- tantalum lead sulfide TaPbS2 (space group #194), (11-20) surface, t_film = 4.9 Å: r²SCAN+rVV10 (remark: doubtful: it includes the strain energy of another functional's geometry) surface energy 1.3 J/m²
- Ta2MoCN2 (space group #6): LDA density of states within about 0.4 eV of the Fermi energy 0.148 states/eV per atom
- (1 0 0)-oriented Cd2SeTe surface (space group #31), t_film = 8.9 Å: LDA EA 4.4 eV
- GaAlNAs (space group Pmm2), C substituting for N, 1 in 8: AM05 (remark: doubtful: the average over energy may be far from the value at the Fermi level itself, and can even change the other way) density of states within about 0.4 eV of the Fermi energy 0.181 states/eV per atom
- PdAu3 intermetallic (space group #139), neutral vacancy on the gold sublattice (site 1 of 2), 32-atom supercell: PBEsol average outward relaxation of the first-neighbor shell around the defect -0.044 Å, maximum atomic displacement in the host lattice 0.064 Å
- MgZn2-type ScOs2: r2SCAN volume 17 Å^3/atom
- Bi2Se2IBr (space group Pmn21): HSE06 (remark: doubtful: it includes the strain energy of another functional's geometry) formation energy referenced to the Pnma phases of BiSeI and BiSeBr 2.481 meV/atom
- Sn3SiGe (space group #6): PET-OMat-S (machine-learned potential) formation energy 0.1 eV/atom
- Ta3V2C5 (space group Immm), (001) surface, 7.7 Å film: PBEsol average nearest-neighbor distance 2.116 Å, slab thickness between the outermost nuclei 6.093 Å, smallest interatomic separation 2.047 Å
- magnesium zinc oxide Mg3ZnO4 (space group #166), (11-20) surface, t_film = 6.0 Å: PBE surface energy 1.8 J/m²
- LiAlS2 (space group R3m), (11-20) surface, 9.4 Å film: vdW-DF-cx (remark: doubtful: it includes the strain energy of another functional's geometry) surface energy 0.6 J/m²
- indium gallium antimonide In4GaSb5 (space group #119): optB88-vdW (remark: doubtful: it includes the strain energy of another functional's geometry) formation energy -0.1 eV/atom
- Mg5S3Se2 (space group Cm), (010) surface, 4.1 Å film: HSE06 EA 2.9 eV
- TiSb2 (space group I4/mcm): LDA (remark: doubtful) density of states within about 0.2 eV of the Fermi energy 0.272 states/eV per atom
- TlBi intermetallic (space group #216), (1 1 0) surface, t_film = 9.7 Å: r2SCAN (remark: doubtful: the cells may differ in a second way, such as a distortion that only some of them made, so their differences needn't come from the stated change) average nearest-neighbor distance 2.971 Å
- In2PSb (space group #160): PET-OMAD-S (machine-learned potential) lowest ω_opt(Γ) (< 0 if imaginary) 41.40 1/cm
- tungsten molybdenum telluride WMoTe4, tantalum-on-molybdenum substitution in a sheet, 25% Ta substitution: PBE vertical distance between the top and bottom atoms 4.238 Å, average distance from the dopant site to its 8 nearest neighbors 2.845 Å, areal strain based on area per atom -0.035 %
- magnesium zinc sulfide Mg2Zn3S5 (space group #160), (11-20) surface, t_film = 3.9 Å: PBEsol surface energy 0.5 J/m²
- scandium aluminum indium nitride Sc5AlIn2N8 (space group #3): PET-MAD-S 1.6+D3(BJ) (machine-learned potential) bulk modulus B_0 207 GPa
- epsilon-In2S3: HSE06@PBE theoretical direct band gap 1.704 eV [experimental value: In2S3 (β, I41/amd): smallest direct gap = 2.03 eV (300 K, optical)]
- indium aluminum oxide InAlO3 (space group #167): PBEsol orientationally averaged effective hole mass (harmonic average) 1.673 mₑ
- Al2InGaTeSe3 (space group Cm), sheet, 1 layer: PBE+D3(BJ) (remark: doubtful) E_vac − E_VBM 5.8 eV
- zirconium niobium nitride Zr3NbN4 (space group #65), neutral oxygen at an interstitial site, 32-atom supercell: PBEsol maximum atomic displacement in the host lattice 0.321 Å
- LaYTaNbO8 (space group #3): MACE-MPA-0 (machine-learned potential) polycrystalline transverse sound velocity 2.997 km s⁻¹, elastic-constant Debye temperature T_D 420.3 K
- lanthanum niobium oxide LaNbO4 (space group #88), (0 0 1) surface, t_film = 8.8 Å: PBE EA 3.0 eV
- rhodium silicide Rh3Si2 (space group #164), (0001) surface, t_film = 15.1 Å: PBE density of states within about 0.2 eV of the Fermi energy 0.450 states/eV per atom
- gallium aluminum nitride Ga3AlN4 (space group #215): PBEsol lattice parameter a 4.468 Å
- magnesium zinc oxide Mg2Zn3O5 (space group #44), copper-on-magnesium substitution, 1 of 6 replaced: r2SCAN lattice parameter a 3.262 Å, lattice parameter b 16.25 Å, unit-cell parameter c 4.440 Å, average distance from the dopant site to its 4 nearest neighbors 1.976 Å, relative change in volume per atom -0.319 %
- Nb2W2Mo intermetallic (space group #8), zirconium-on-niobium substitution (8-fold site), 25% Zr substitution: r2SCAN lattice parameter a 10.23 Å, lattice parameter b 3.222 Å, unit-cell parameter c 7.215 Å, average distance from the dopant site to its 8 nearest neighbors 2.847 Å, relative change in volume per atom 1.998 %
- lutetium aluminum oxide LuAlO3 (space group #155): HSE06 theoretical energy gap 6.1 eV
- aluminum gallium hydride Al3GaH12 (space group #166): r2SCAN theoretical energy gap 2.6 eV
- OsO2 (space group P42/mnm), (001) surface, 6.4 Å film: PW91 density of states within about 0.2 eV of the Fermi energy 0.539 states/eV per atom